DFT results

PET-OMat-S (machine-learned potential) run on chalcopyrite silver thiogallate [I-42d, no. 122], under biaxial strain of +3% in the (110) plane, other dimensions fixed finished: energy relative to the unstrained cell = 15.82 meV/atom, mean in-plane stress, positive in tension = 3.555 GPa
PET-OMAD-S (machine-learned potential) run on 4H-elemental silver [P6_3/mmc, no. 194], under biaxial strain of +2% in the (0001) plane, other dimensions fixed finished: energy relative to the unstrained cell = 9.305 meV/atom, mean in-plane stress, positive in tension = 4.554 GPa
PET-MAD-S 1.6 (machine-learned potential) run on Ag3 Zr2 [P4/nmm, no. 129], ε_biax = +2% in the (100) plane finished: energy relative to the unstrained cell = 1.347 meV/atom, mean in-plane stress, positive in tension = 0.437 GPa
PET-OMat-S (machine-learned potential) run on B3 beryllium sulphide, ε_biax = -1.5% in the (111) plane finished: energy relative to the unstrained cell = 4.683 meV/atom, mean in-plane stress, positive in tension = -3.546 GPa
r2SCAN+D3(BJ) run on PtS2Cl2 [C2/m], +1.6% uniaxial strain along [010] finished: energy relative to the unstrained cell = 1.765 meV/atom, uniaxial stress, positive in tension = 1.691 GPa
GGA-PBEsol run on Ge3 O2 Se4 [P1, no. 1], ε_biax = +1.2% in the (010) plane finished: energy relative to the unstrained cell = 1.343 meV/atom, mean in-plane stress, positive in tension = 0.788 GPa
r²SCAN run on wurtzite cadmium sulphide [P6_3mc, no. 186], under +0.75% shear between [0001] and [1-100] finished: energy relative to the unstrained cell = 0.059 meV/atom, shear stress = 0.110 GPa
r²SCAN run on MgSiO3 post-perovskite [Cmcm], -2% uniaxial strain along [010] finished: energy relative to the unstrained cell = 4.549 meV/atom, uniaxial stress, positive in tension = -8.513 GPa
GGA-PBEsol run on Cd2 Mg1 S3 [P3m1, no. 156], ε_biax = -2% in the (0001) plane finished: energy relative to the unstrained cell = 5.643 meV/atom, mean in-plane stress, positive in tension = -1.899 GPa
PET-OMat-S (machine-learned potential) run on gallium(III) nitride, ε_biax = +1% in the (10-10) plane finished: energy relative to the unstrained cell = 2.763 meV/atom, mean in-plane stress, positive in tension = 3.697 GPa
r2SCAN+D3(BJ)-ATM+SOC run on Pt1 S1 Se1 [C2/m, no. 12], ε_biax = +2.4% in the (100) plane finished: energy relative to the unstrained cell = 14.81 meV/atom, mean in-plane stress, positive in tension = 4.500 GPa
GGA-PBEsol run on Hg2 S2 Te3 Zn3 [Imm2, no. 44], -1% uniaxial strain parallel to [100] finished: energy relative to the unstrained cell = 0.495 meV/atom, uniaxial stress, positive in tension = -0.598 GPa
PET-OMat-S+D3(BJ) (machine-learned potential) run on Sc2GaAlN4 [P4/mmm], +2.4% biaxial strain in the (001) plane finished: energy relative to the unstrained cell = 14.78 meV/atom, mean in-plane stress, positive in tension = 9.044 GPa
PET-OMAD-S (machine-learned potential) run on Al4 In3 P7 [R3m, no. 160], +2.4% uniaxial strain parallel to [1-100] finished: energy relative to the unstrained cell = 3.973 meV/atom, uniaxial stress, positive in tension = 2.362 GPa
WC run on C2 Si1 Ti1 [R3m, no. 160], +1% axial strain along [0001] at fixed cross-section finished: energy relative to the unstrained cell = 1.322 meV/atom, uniaxial stress, positive in tension = 3.663 GPa
DFT-LDA run on tetragonal BaO2 [I4/mmm], -1.5% uniaxial strain along [110] finished: energy relative to the unstrained cell = 2.142 meV/atom, uniaxial stress, positive in tension = -3.038 GPa
r²SCAN run on ScAl3N4 [P3m1], -3% biaxial strain in the (0001) plane finished: energy relative to the unstrained cell = 26.35 meV/atom, mean in-plane stress, positive in tension = -12.77 GPa
MACE-MPA-0 (machine-learned potential) run on Mg2SeTe [P4/mmm], +2.25% shear strain between [100] and [001] finished: energy relative to the unstrained cell = 1.221 meV/atom, shear stress = 0.729 GPa
GGA-PBEsol run on Au1 Ge1 Sc1 [F-43m, no. 216], +1.6% axial strain along [111] at fixed cross-section finished: energy relative to the unstrained cell = 2.765 meV/atom, uniaxial stress, positive in tension = 2.900 GPa
rMS-RPBEl run on La1 Lu1 O8 V2 [I-4m2, no. 119], ε_biax = +0.5% in the (001) plane finished: energy relative to the unstrained cell = 0.226 meV/atom, mean in-plane stress, positive in tension = 0.955 GPa
rVV10 run on ZrS3 [P21/m], +1% uniaxial strain along [100] finished: energy relative to the unstrained cell = 0.567 meV/atom, uniaxial stress, positive in tension = 0.929 GPa
PET-MAD-S 1.6 (machine-learned potential) run on Mg4 S2 Se3 Zn1 [Imm2, no. 44], ε_biax = +0.75% in the (001) plane finished: energy relative to the unstrained cell = 0.496 meV/atom, mean in-plane stress, positive in tension = 0.424 GPa
r²SCAN run on Be1 Mg1 Te4 Zn2 [R3m, no. 160], ε_biax = -0.8% in the (10-10) plane finished: energy relative to the unstrained cell = 1.035 meV/atom, mean in-plane stress, positive in tension = -0.740 GPa
GGA-PBEsol run on KF [Fm-3m], +1.6% biaxial strain in the (111) plane, other dimensions held finished: energy relative to the unstrained cell = 1.439 meV/atom, mean in-plane stress, positive in tension = 1.137 GPa
rev-vdW-DF2 run on tellurium disulfide [P-3m1, no. 164], ε_biax = -3% in the (0001) plane finished: energy relative to the unstrained cell = 15.87 meV/atom, mean in-plane stress, positive in tension = -3.622 GPa
GGA-PBEsol run on Al5 As2 Ga2 Sb5 [R3m, no. 160], +1.2% uniaxial strain parallel to [0001] finished: energy relative to the unstrained cell = 1.212 meV/atom, uniaxial stress, positive in tension = 1.194 GPa
r²SCAN run on Cd1 Hg1 Mg1 Te4 Zn1 [Cm, no. 8], ε_biax = -2% in the (010) plane finished: energy relative to the unstrained cell = 5.408 meV/atom, mean in-plane stress, positive in tension = -1.279 GPa
r2SCAN+rVV10 run on Au3 K1 Na2 P1 Sb1 [R3m, no. 160], ε_biax = -0.8% in the (0001) plane finished: energy relative to the unstrained cell = 0.620 meV/atom, mean in-plane stress, positive in tension = -0.523 GPa
r2SCAN+rVV10 run on F4 H1 Li5 [R-3m, no. 166], ε_biax = +1% in the (0001) plane finished: energy relative to the unstrained cell = 0.837 meV/atom, mean in-plane stress, positive in tension = 1.665 GPa
GGA-PBEsol run on Al6 As1 P2 Sb3 [P3m1, no. 156], under biaxial strain of +3% in the (11-20) plane, other dimensions fixed finished: energy relative to the unstrained cell = 20.70 meV/atom, mean in-plane stress, positive in tension = 4.160 GPa
r²SCAN run on Cu1 Lu1 O2 [R-3m, no. 166], under biaxial strain of +2% in the (10-10) plane, other dimensions fixed finished: energy relative to the unstrained cell = 12.54 meV/atom, mean in-plane stress, positive in tension = 6.636 GPa
PET-MAD-S 1.6 (machine-learned potential) run on fergusonite lutetium tantalate [C2/c, no. 15], ε_biax = -2.4% in the (001) plane finished: energy relative to the unstrained cell = 12.23 meV/atom, mean in-plane stress, positive in tension = -7.176 GPa